Simulation summary

clean Ru(0001), bis(cyclopentadienyl)ruthenium adsorbed on a full inhibitor layer of trimethoxy(propyl)silane (bound by Si(nPr)(OMe)3 → SiC6H15O3* + ½ H2; 1.9 per nm²), less one molecule per cell,, 1.57 nm² cell, gas at 10 Pa by transition-state theory on r2SCAN+rVV10 (remark: not checked against measurements; it binds more strongly between the inhibitors; rates may be too high at low temperature; with estimated vibrations) -> log10 of the equilibrium fractional coverage by the intact molecule at 250 °C, ignoring reactions -3.2
amorphous SiO2 with 4.1 OH per 100 Å² of surface, tricarbonyl(cycloheptatriene)molybdenum adsorbed on a full inhibitor layer of butylphosphonic acid (bound by BuPO3H2 + OH* → PC4H10O3* + H2O; 3.4 per nm²), 1.45 nm² cell, gas at 10 Pa by transition-state theory on HSE06-D3(BJ)//r2SCAN+rVV10 (remark: not checked against measurements; one patch of a glass that a learned potential made; the slab has a lower form; with estimated vibrations) -> log10 of the equilibrium fractional coverage by the intact molecule at 250 °C, ignoring reactions -8.4
amorphous Si3N4 film surface with NH2 and NH site densities of 4.3 and 4.3 nm⁻², respectively, (cyclopentadienyl)tris(dimethylamido)hafnium adsorbed on a full inhibitor layer of benzotriazole (bound by benzotriazole + NH2* → C6H4N3* + NH3; 3.4 per nm²), less one molecule per cell,, 1.16 nm² cell, gas at 10 Pa by transition-state theory on ωB97M-V//r2SCAN+rVV10 (remark: not checked against measurements; one patch of a glass that a learned potential made; the slab has a lower form; with estimated vibrations) -> log10 of the equilibrium fractional coverage by the intact molecule at 250 °C, ignoring reactions -4.5
H-passivated Si(100)-2×1 with each dimer atom bonded to one H, HfCl4 adsorbed on a full inhibitor layer of butylphosphonic acid (bound by BuPO3H2 + H* → PC4H10O3* + H2; 5.1 per nm²), less one molecule per cell,, 1.18 nm² cell, gas at 10 Pa by transition-state theory on r2SCAN+rVV10 (remark: not checked against measurements; with estimated vibrations) -> log10 of the equilibrium fractional coverage by the intact molecule at 250 °C, ignoring reactions -3.8